DFT results

We ran MACE-MPA-0 (machine-learned potential) on a sheet of HfTiV2O8 (remark: doubtful: the cell and its end members may not have kept one structure) and found that its ΔE_mix vs. isostructural 2D TiVO4 and 2D HfVO4 is 6.480 meV per atom.